First-principles data

ordered AlP0.25As0.75 [Pm], neutral arsenic vacancy (site 3 of 3), 32-atom cell, chemical potentials of the pure elements / PBEsol+D3(BJ) (remark: doubtful: it includes the strain energy of another functional's geometry) / formation enthalpy: 4.13 eV
NbPd, (101) film, about 9 Å thick ({111} on the underlying cubic axes), with Mn for the outermost Nb / PBEsol+SOC / electronic DOS in a window of about ±0.2 eV centered on the Fermi energy: 0.950 states/eV per atom / highest spin moment of any atom: 3.858 μ_B / largest orbital moment magnitude on any atom: 0.009 μ_B
IrIn2O6 [Pnnm] / DFT (PBEsol) (remark: without LO-TO splitting) / highest Γ-point phonon frequency: 706 cm-1
Nb2AlC MAX phase [P6_3/mmc] / DFT (r2SCAN) / electronic DOS in a window of about ±0.4 eV centered on the Fermi energy: 0.352 states/eV per atom